First-principles data

Crystal, Case, Method, Remark, "Most negative segregation energy among the sites, from the most stable site in bulk W (negative = attractive) [eV]"
C at the Σ13 (431)[-111] symmetric tilt grain boundary in bcc W, 0.98 solute atoms per nm², GGA-PBEsol, the same calculation in r2SCAN missed its lab check, -2.28